We ran DFT-r2SCAN on NiPtGa4 [P4/mmm] and found that its plasma frequency is 7.42 eV, its Fermi velocity v_F (rms) is 9.61 ×10⁵ m/s, its resistivity–mean free path product (ρλ) is 8.85 ×10⁻¹⁶ Ω m², its lowest free-carrier plasma energy is 7.00 eV, its maximum plasma frequency is 7.62 eV and its resistivity scaling figure of merit ρλ for the best axis is 8.34 ×10⁻¹⁶ Ω m².